Computed values

According to PET-OMAD-S+D3(BJ) (machine-learned potential), a neutral Al-on-As antisite (site 2 of 5) in GaAl5PAs5 [Pmm2] (24-atom cell, from the pure elements) has an E_f of 3.12 eV.
According to GGA-PBEsol, Al3PAs2 [C2] has a minimum optical phonon frequency ω_min at the Γ point (imaginary modes negative) of 94.91 cm⁻¹.